Computed values

H impurity in a Σ13 [001](510) symmetric tilt boundary of BCC Mo, interstitial, 3.95 solute atoms per nm²
functional: r2SCAN + Landauer transport
remark: this method missed its lab check on pure metals' clean boundaries; may not be converged
segregation-induced change in GB specific resistance: -0.069 fΩ m²
area-normalized resistance: 0.519 fΩ m²
mean probability of electron backscattering at the interface: 39.1 %
specific Landauer conductance (per unit area): 0.7531 ×10¹⁵ S/m²

zinc impurity at the Σ5 (210)[001] symmetric tilt boundary in fcc copper, substituting for Cu, 3.5 solute atoms per nm²
functional: PBEsol + Landauer transport
remark: the same calculation in r2SCAN missed its lab check on pure metals' clean boundaries; may not be converged
segregation-induced change in GB specific resistance: -0.015 fΩ m²
area-normalized resistance: 0.124 fΩ m²
mean probability of electron backscattering at the interface: 12.6 %
specific Landauer conductance (per unit area): 1.014 ×10¹⁵ S/m²